Calculated properties

Crystal; Symmetry; Case; Theory; Remark; Result
rock-salt CaTe; Fm-3m; uniaxially strained by +1% along [001]; GW (G₀W₀@PBE); -; calculated minimum direct band gap 3.949 eV
tetragonal CdSnO2; P4mm; P = 0.5 GPa; SevenNet-0+D3(BJ) (machine-learned potential); -; average volume per atom 15.4 Å³/atom
ScInN2; R-3m; +1.5% uniaxial strain along [0001]; DFT (PBE); -; electron band mass 0.40 mₑ
hexagonal WS2; P63/mmc; -1.5% equibiaxial strain in (0001); PET-OMAD-S+D3(BJ) (machine-learned potential); -; "energy difference ΔE with respect to the unstrained lattice 7.810 meV/atom; average in-plane stress (σxx + σyy)/2 (tensile > 0) -5.215 GPa"
MoN; P63/mmc; -; BLYP; -; "density of electronic states g(E) within roughly 0.2 eV on either side of the Fermi level 0.435 states/eV per atom; total energy with respect to the P63mc structure 22.11 meV/atom"
layered perovskite Sr2RuO4; I4/mmm; +2% uniaxial strain along [100]; DFT-LDA; -; "density of electronic states g(E) within roughly 0.2 eV on either side of the Fermi level 0.517 states/eV per atom; maximum spin magnetic moment on a single atom 0.001 μB"
tetragonal NaLaZr2O6; I-42m; -; DFT (PBE); without LO-TO splitting; highest phonon wavenumber at q = 0 (without LO–TO splitting) 775 cm^-1
rhombohedral TiSi6C7; R3m; -; DFT (PBEsol); -; electron band mass 1.10 mₑ